Calculated properties

Compound; Symmetry; Case; Method; Density of electronic states g(E) within roughly 0.4 eV on either side of the Fermi level [states/eV per atom]
Al₈Mn₄Lu; I4/mmm, No. 139; at 4 GPa; DFT-LDA; 0.640